formula  space group  case  method  remark  substitution energy [eV]
zircon-type ScVO4  I41/amd  Au substituting for Sc, 1 in 6  DFT-LDA  doubtful: it includes the strain energy of another functional's geometry  11.29